the reaction HCOOH* → CHOH* + O* on Ru(0001) precovered with 9.8 O per nm², 1.02 nm² cell; rev-vdW-DF2 (remark: the barrier may be too high, as the path starts above the reactants' lowest state); breaking O-C bond distance at the TS: 2.13 Å; imaginary frequency of the transition state (magnitude, rigid slab): 249 cm⁻¹; net adsorbate charge at the transition state from Bader analysis: -0.49 e; ZPE correction to Ea,fwd: -0.05 eV